HSE run on CaZnTe2 [P-31m, trigonal] finished: formation energy from the elements = -1.0 eV per atom